Calculated properties

At the ωB97M-V//ωB97X-D3(BJ) level, gaseous Ga(EtCp)Me (name: (ethylcyclopentadienyl)(methyl)gallium) shows a Ga 4s weight in the hole orbital created by vertical ionization of 38 %, a C 2p weight in the hole orbital created by vertical ionization of 30 %, a Ga 4p weight in the hole orbital created by vertical ionization of 21 %, a fraction of the vertically ionized orbital outside the occupied free-atom shells of 4 % and an RMS radius of the vertically ionized orbital of 2.0 Å.